DFT results

Within DFT-r2SCAN, Al8Mn4U [I4/mmm, tetragonal] is found to have a rigidity modulus of 81 GPa and an elastic modulus of 192 GPa.
In12O28ReV3 [Imm2, orthorhombic] was studied in r²SCANh, where its mean atomic volume equals 12.0 Å3/atom.